First-principles data

[SevenNet-0 (machine-learned potential)] ZnAlBSe4 [I-4, no. 82]: elastic modulus C44 = 29.97 GPa, Poisson's ratio from the Hill-averaged bulk and shear moduli = 0.298, v_L (polycrystal) = 4.071 km/s, transverse wave speed c_T in a polycrystalline solid = 2.185 km/s, θ_D^el = 256.9 K
[PET-MAD-S 1.6 (machine-learned potential)] Fr2K2OCl2 [I4/mmm, no. 139]: elastic modulus C44 = 10.49 GPa, Poisson's ratio from the Hill-averaged bulk and shear moduli = 0.201